First-principles data

## clean Cu(111), reaction HfCp(NMe2)3 → Hf(C5H5)(NMe2)2* + NMe2* (HfCp(NMe2)3 = (cyclopentadienyl)tris(dimethylamido)hafnium) at a full inhibitor layer of pyrrole (bound by pyrrole → C4H4N* + ½ H2; 4.0 per nm²), less one molecule per cell,, cell footprint 1.48 nm²
r²SCAN+rVV10 results
remark: not checked against measurements; a surface atom is drawn up, over an unknown barrier; the inhibitors move aside, over an unknown barrier
reaction energy (from the separated reactants to the adsorbed products): -0.07 eV

## reaction SiH2Cl(a) → SiH2(a) + Cl(a) on δ-Ni2Si(100), Ni termination, b < a < c axis convention
r²SCAN+rVV10//rev-vdW-DF2 results
remark: the same calculation in rev-vdW-DF2 missed its lab check
activation barrier from the adsorbed reactant: 0.47 eV

## scission of SiHCl3* into SiCl3* and H* on the (011) face of IrSi terminated by Si (axes b < a < c)
rev-vdW-DF2 results
remark: this method missed its lab check
activation barrier from the adsorbed reactant: 0.04 eV
energy of the transition state relative to the gas-phase reactant: -0.43 eV

## splitting of chemisorbed MoO2I2 into adsorbed MoO2I and an iodine adatom on Si-terminated MoSi2(112) with the tetragonal structure
RPBE//rev-vdW-DF2 results
remark: the surface itself rearranges; the barrier may be too low, as DFT didn't follow the whole path; the top lies below the separated reactants or products
activation barrier from the adsorbed reactant: -0.02 eV

## the reaction HCOO* → CO2* + H* on Ir(111) precovered with 13.6 F per nm², 1.03 nm² cell
optB88-vdW//rev-vdW-DF2 results
remark: the same calculation in rev-vdW-DF2 missed its lab check on clean surfaces' barriers; the barrier may be too high, as the path starts above the reactants' lowest state; the saddle is mainly another motion than the bond's breaking; it binds differently on the clean surface
energy of the transition state less that on the clean surface, both relative to the gas: 0.08 eV

## amorphous form of InGaZnO4, Zn atom (bonded to 3 O; to 4 O without the defect; 2.16 Å from the defect) at an O vacancy holding one H (charge -1; as H on metal; the missing O was bonded to 1 In, 1 Ga and 1 Zn; nearest metals Ga at 1.4 Å, In at 1.7 Å, Zn at 2.2 Å, Zn at 3.3 Å and In at 3.5 Å)
r2SCAN meta-GGA results
remark: not checked against measurements; a learned potential made the glass; metals trap two of the electrons, and in HSE06 such forms are almost never as stable as charge +1; without the cell's charged background, about 0.2 eV higher per unit of positive charge; with the core hole its sign may differ
initial-state Zn 1s binding-energy shift (relative to its element's mean in the defect-free film): 0.74 eV
initial-state Zn 1s binding-energy shift (relative to the same atom without the defect): 0.78 eV

## Si–O bond scission in aqueous Si(OSiH3)F2-OSiH3, a molecular model of SiO2, by H2O with the aid of NH3, 3 extra explicit H2O, [etchant] = 1 M, associative pathway
r²SCAN-D4/SMD//B3LYP-D4 results
remark: this method missed its lab check
Gibbs energy barrier at 25 °C (largest rise from the reactants or any minimum reached first): 51.9 kJ/mol
log10 of the Eyring rate per bond in s⁻¹ (25 °C, 1 mol/L of etchant): 3.7

## a free-standing (111) film of 5 cation layers cut from monoclinic (P21/c) ZrO2, with 2 × (O replaced by NH) on each face per 49 Å² cell
r²SCAN+rVV10 results
remark: not checked against measurements
effective coordination number in cation layer 1 (counted from the surface, mean of both faces): 5.6
effective coordination number in cation layer 2 (counted from the surface, mean of both faces): 6.7
effective coordination number in cation layer 3 (counted from the surface, mean of both faces): 6.7

## amorphous SiBCN containing 8 atomic percent hydrogen (modeled as Si28B24N54C8H10), reaction B-N + HF → B-F + H-N of one molecule with one B-N bond, at one 1.45 Å bond picked for a low transition state and for a low product, with the attacked B bonded to 3 N, and the leaving N to 1 H and 2 B at angles of 104° and 118° to the bond
r²SCAN on r²SCAN+rVV10 geometries results
remark: not checked against measurements; the glass is a bond-switching model; this glass's gap and easiest reactions may be those of defects
energy of the molecule beside the bond before it reacts (relative to the free gas and the empty glass): -0.57 eV

## clean Ru(0001), RuO4 adsorbed on a full inhibitor layer of isopropanol (bound by iPrOH → C3H7O* + ½ H2; 3.8 per nm²), cell footprint 1.57 nm²
transition-state theory on r²SCAN+rVV10 results
remark: not checked against measurements; the inhibitors move aside, over an unknown barrier; with estimated vibrations
Arrhenius activation energy of molecular desorption (250 °C): 4.63 eV
log10 of the prefactor of molecular desorption in s⁻¹ (250 °C): 17.2
log10 of the rate constant of molecular desorption in s⁻¹ (150 °C): -38.0
log10 of the rate constant of molecular desorption in s⁻¹ (250 °C): -27.4
log10 of the rate constant of molecular desorption in s⁻¹ (350 °C): -20.3

## amorphous Si4O5N2 network, reaction Si-O + NH3 → Si-NH2 + H-O of one molecule with one Si-O bond, one bond chosen as representative, 1.61 Å long, coordination 3 O + 1 N at the attacked Si and 2 Si at the leaving O, angle at that O 149°
r²SCAN+rVV10 results
remark: not checked against measurements; a learned potential made the glass
energy of the molecule beside the bond before it reacts (relative to the free gas and the empty glass): 0.24 eV

## gaseous Nb(NtBu)(NEt2)2⁻, singlet, anion of: (tert-butylimido)bis(diethylamido)niobium
ωB97X-D3(BJ) results
shortest Nb-N distance (center to ligand): 1.777 Å
longest Nb-N distance (center to ligand): 2.034 Å
smallest N-Nb-N angle: 113 degrees
largest N-Nb-N angle: 128 degrees

## wz-AlN:Be,Ge with 12.5% Be and 12.5% Ge as percentages of all cation sites, σ = 0, single SQS configuration, Al36Be6Ge6N48
HSE06 hybrid DFT results
remark: this method missed its lab check
calculated band gap (counting any defect levels): 4.32 eV

## a-Al2O3 functionalized with OH at 7.2 groups/nm², surface Al atom (bonded to 5 O, and to N of the adsorbate; 1.8 Å below the adsorbate-free surface's top heavy atom) beside intact adsorbed SiH(NMe2)3, θ = 0.90 nm⁻²
r²SCAN on r²SCAN+rVV10 geometries results
remark: one small patch, and a learned potential made the glass; the surface is metastable, as it has a lower form
Bader charge of Al (ground state): 2.51 e
Bader charge of Al (with the core hole, counting its charge): 2.89 e

## a-InGaZnO (In:Ga:Zn = 3:1:1), O atom (bonded to 1 In and 3 Zn; 3.16 Å from the defect) at interstitial H (charge -1; as a hydroxyl; nearest metals In at 2.5 Å, Zn at 2.7 Å, In at 2.7 Å, In at 2.8 Å and In at 3.1 Å)
r2SCAN meta-GGA results
remark: such values missed their lab check; a learned potential made the glass; it may ionize in a larger cell; metals trap two of the electrons, and in HSE06 such forms are almost never as stable as charge +1; includes a lasting rearrangement of the glass
quadrupole coupling C_Q of ¹⁷O: -3.32 MHz
field-gradient asymmetry η: 0.81

## clean NiSi(010) surface (indexed in Pnma with b as the shortest axis), B atom (bonded to 4 H and B, and to 2 Ni of the surface) of intact adsorbed B2H6, θ = 0.89 nm⁻²
r²SCAN+rVV10 results
remark: the thin slab distorts; the surface is metastable, as it has a lower form; at best metastable, as a reacted form is lower; a bond of the surface opens
shortest bond length B-H: 1.29 Å
longest bond length B-H: 1.37 Å
bond length B-B: 1.78 Å
shortest bond length B-Ni (to the surface): 2.14 Å
longest bond length B-Ni (to the surface): 2.20 Å
height above the adsorbate-free surface's top heavy atom: 1.9 Å